{"formula": "amorphous oxide of In and Ga in the atomic ratio 1:2", "case": "Ga atom (neighbours O at 1.80, 1.92 and 1.93 Å; H at 1.53 Å; nearest metal Ga at 2.89 Å; 1.53 Å from the defect) at an O vacancy holding two H (charge +2; as one H on metal and a hydroxyl; the missing O was bonded to 2 In and 1 Ga; nearest metals Ga at 1.9 Å, In at 2.3 Å, In at 2.4 Å, In at 3.4 Å and Ga at 3.5 Å)", "xc": "r²SCAN", "remark": "such values missed their lab check; a learned potential made the glass; includes a lasting rearrangement of the glass", "⁷¹Ga quadrupole coupling constant (C_Q) [MHz]": 34.8, "EFG asymmetry parameter η": 0.88}
{"formula": "amorphous Ga-Zn oxide (Ga:Zn = 5:1)", "case": "Ga atom (bonded to 5 O; 3.39 Å from the defect) at an O vacancy with two H 2.7 and 4.2 Å away (charge +2; as one H on metal and a hydroxyl; the missing O was bonded to 3 Ga; the metals nearest to the vacant site are Ga at 2.0 Å, Ga at 2.1 Å, Ga at 2.4 Å, Ga at 2.8 Å and Ga at 3.4 Å)", "xc": "r²SCAN", "remark": "such values missed their lab check; a learned potential made the glass", "⁷¹Ga quadrupole coupling constant (C_Q) [MHz]": -13.6, "EFG asymmetry parameter η": 0.79}
{"formula": "amorphous oxide of In and Ga in the atomic ratio 1:5", "case": "Ga atom (bonded to 5 O; 3.88 Å from the defect) (the higher in coupling of 2 such) at an O vacancy (charge 0; the missing O was bonded to 3 Ga; nearest metals Ga at 1.4 Å, Ga at 1.6 Å, Ga at 2.8 Å, Ga at 3.2 Å and Ga at 3.4 Å)", "xc": "LAK on r²SCAN geometries", "remark": "such values missed their lab check; a learned potential made the glass", "⁷¹Ga quadrupole coupling constant (C_Q) [MHz]": 15.4}